Compound, System, Method, Remark, Result
reaction Ru(EtCp)2* + H* → Ru(EtCp)* + EtCpH* on Ru(0001) precovered with 5.0 H per nm², "1.59 nm² cell, EtCpH: 1-ethylcyclopentadiene", harmonic transition-state theory on optB88-vdW//rev-vdW-DF2, "the same calculation in rev-vdW-DF2 missed its lab check on clean surfaces' barriers; the search may have missed a lower arrangement of the layer; only an estimate, as no saddle converged; may be too fast, as any rise to the separated fragments isn't counted", "log10 of the forward rate coefficient in s⁻¹ per surface site at 200 °C, for unit coverages of the reactants -7.8; log10 of the forward rate coefficient in s⁻¹ per surface site at 300 °C, for unit coverages of the reactants -4.3; log10 of the forward rate coefficient in s⁻¹ per surface site at 400 °C, for unit coverages of the reactants -1.8"
CH₃C(CH₂)CH₃(a) → CH₃C(CH)CH₃(a) + H(a) on the Mo(110) facet, -, harmonic transition-state theory on RPBE//rev-vdW-DF2, -, "log10 of the rate constant of the forward reaction in s⁻¹ at 200 °C 8.8; log10 of the rate constant of the forward reaction in s⁻¹ at 300 °C 9.6; log10 of the rate constant of the forward reaction in s⁻¹ at 400 °C 10.2; log10 of the reverse rate coefficient in s⁻¹ per surface site at 300 °C, for unit coverages of the reacting species 5.4; reactive sticking coefficient at 300 °C (log10) -4.6"